Q: What does r2SCAN meta-GGA give for an O atom (bonded to 3 Ga; 3.36 Å from the defect) at interstitial H (charge -1; as a hydroxyl; nearest metals Ga at 2.4 Å, Ga at 2.6 Å, Ga at 3.0 Å, Ga at 3.4 Å and Ga at 3.4 Å) in glassy Ga2O3 (remark: not checked against measurements; a learned potential made the glass; metals trap two of the electrons; includes a lasting rearrangement of the glass; without the cell's charged background, about 0.2 eV higher per unit of positive charge; with the core hole its sign may differ)?
A: The initial-state ΔBE(O 1s) vs. the O mean in the defect-free film is -0.08 eV and the O 1s BE shift (initial state only, same atom, defective minus pristine) is 0.14 eV.

Q: What does r2SCAN meta-GGA give for an O atom (bonded to 3 In; 2.14 Å from the defect) at interstitial H (charge -1; as a hydroxyl; nearest metals Ga at 2.5 Å, In at 2.6 Å, In at 2.6 Å, Ga at 2.6 Å and In at 3.1 Å) in amorphous indium gallium zinc oxide with an atomic ratio of In:Ga:Zn = 3:1:1 (remark: not checked against measurements; a learned potential made the glass; metals trap two of the electrons, and in HSE06 such forms are almost never as stable as charge +1; without the cell's charged background, about 0.2 eV higher per unit of positive charge; with the core hole its sign may differ)?
A: The initial-state ΔBE(O 1s) vs. the O mean in the defect-free film is -0.37 eV and the O 1s BE shift (initial state only, same atom, defective minus pristine) is 0.30 eV.

Task: estimate the r2SCAN meta-GGA result for an O atom (bonded to 1 Ga and 2 Zn; 3.60 Å from the defect) at an O vacancy holding two H (charge +2; as one H on metal and a hydroxyl; the missing O was bonded to 2 Ga and 1 Zn; nearest metals Zn at 1.7 Å, Ga at 1.8 Å, Ga at 3.0 Å, Ga at 3.1 Å and Ga at 3.6 Å) in amorphous Ga-Zn oxide (Ga:Zn = 1:1) (remark: not checked against measurements; a learned potential made the glass; includes a lasting rearrangement of the glass; without the cell's charged background, about 0.2 eV higher per unit of positive charge; with the core hole its sign may differ).
Answer: initial-state ΔBE(O 1s) vs. the O mean in the defect-free film -0.14 eV and O 1s BE shift (initial state only, same atom, defective minus pristine) -0.08 eV

Task: estimate the r2SCAN meta-GGA result for interstitial H (charge +1) in amorphous indium gallium zinc oxide with an atomic ratio of In:Ga:Zn = 1:1:4 (remark: not checked against measurements; a learned potential made the glass; without the cell's charged background, about 0.2 eV higher per unit of positive charge; with the core hole its sign may differ; most sites include a lasting rearrangement of the glass).
Answer: defect-induced change in the average initial-state 1s binding energy of the same non-hydroxyl oxygen atoms within 4 Å of the defect (mean across 23 sites) 0.07 eV, O 1s core-level shift ΔEB in the initial-state approximation, averaged over O within 4 Å of the defect excluding hydroxyl groups and referenced to those atoms without the defect (lowest value among 23 sites) -0.04 eV and initial-state O 1s binding energy shift (averaged over non-hydroxyl O within 4 Å of the defect, relative to the same atoms in the defect-free structure, maximum of 23 sites) 0.16 eV

Q: What does r2SCAN meta-GGA give for an O atom (bonded to 1 In and 2 Ga; 2.70 Å from the defect) at interstitial H (charge -1; as H on metal; nearest metals Ga at 1.5 Å, In at 2.5 Å, Ga at 2.6 Å, Ga at 3.1 Å and In at 3.4 Å) in amorphous In-Ga oxide (In:Ga = 2:1) (remark: not checked against measurements; a learned potential made the glass; usually not the lowest form at this charge; includes a lasting rearrangement of the glass; without the cell's charged background, about 0.2 eV higher per unit of positive charge; with the core hole its sign may differ)?
A: The initial-state ΔBE(O 1s) vs. the O mean in the defect-free film is 0.13 eV and the O 1s BE shift (initial state only, same atom, defective minus pristine) is 0.00 eV.

Task: estimate the r2SCAN meta-GGA result for an O atom (bonded to 1 In and 2 Ga; 2.97 Å from the defect) at an O vacancy (charge +2; the missing O was bonded to 1 In and 2 Ga; nearest metals Ga at 2.1 Å, Ga at 2.4 Å, In at 2.5 Å, Ga at 3.6 Å and Ga at 3.6 Å) in indium gallium oxide (amorphous, 1 In per 5 Ga) (remark: not checked against measurements; a learned potential made the glass; includes a lasting rearrangement of the glass; without the cell's charged background, about 0.2 eV higher per unit of positive charge; with the core hole its sign may differ).
Answer: initial-state ΔBE(O 1s) vs. the O mean in the defect-free film 0.21 eV and O 1s BE shift (initial state only, same atom, defective minus pristine) 0.41 eV

Q: What does r2SCAN meta-GGA give for an O atom (bonded to 2 In and 1 Ga; 2.53 Å from the defect) at interstitial H (charge -1; as a hydroxyl; nearest metals Ga at 2.4 Å, In at 2.4 Å, In at 2.5 Å, In at 2.7 Å and In at 3.5 Å) in indium gallium oxide (amorphous, 3 In per 1 Ga) (remark: not checked against measurements; a learned potential made the glass; metals trap two of the electrons, and in HSE06 such forms are almost never as stable as charge +1; includes a lasting rearrangement of the glass; without the cell's charged background, about 0.2 eV higher per unit of positive charge; with the core hole its sign may differ)?
A: The initial-state ΔBE(O 1s) vs. the O mean in the defect-free film is 0.09 eV and the O 1s BE shift (initial state only, same atom, defective minus pristine) is -0.11 eV.

Task: estimate the r2SCAN meta-GGA result for an O atom (bonded to 1 In and 2 Ga; 3.19 Å from the defect) at an O vacancy holding two H (charge 0; as two H on metals; the missing O was bonded to 3 Ga; nearest metals Ga at 1.9 Å, Ga at 2.3 Å, Ga at 2.7 Å, Ga at 3.0 Å and Ga at 3.3 Å) in indium gallium oxide (amorphous, 1 In per 2 Ga) (remark: not checked against measurements; a learned potential made the glass; includes a lasting rearrangement of the glass; with the core hole its sign may differ).
Answer: initial-state ΔBE(O 1s) vs. the O mean in the defect-free film -0.34 eV and O 1s BE shift (initial state only, same atom, defective minus pristine) -0.02 eV